Computed values

- SnBi2Te4 [I-4m2], lattice parameters set to GeBi2Te4 values: AM05 computed electronic band gap 0.00 eV
- NbW2MoSe8 [P-6m2]: r2SCAN+rVV10 formation energy per atom -0.73 eV per atom
- CsPbFBr2 [P4/mmm], under uniaxial strain of -2.25% in the [110] direction, other dimensions fixed: DFT (LDA) conduction-band effective mass 0.19 m0
- ZnO, sheet: DFT-PBEsol E_vac − E_VBM 4.77 eV
- ZrMoSi2 [R-3m]: DFT-PBE K_0 141 GPa
- ordered Ta0.5Nb0.5Co2 [R-3m], FM ordering: DFT-r2SCAN (remark: doubtful: it includes the strain energy of another functional's geometry) formation energy per atom -0.08 eV per atom
- Ti2W2AlC3 [P3m1]: DFT-r2SCAN volume per atom 11.9 Å³/atom
- ordered Sn0.5Si0.5O2 [P2]: rigid-ion Morse (force field) volume per atom 16.0 Å³/atom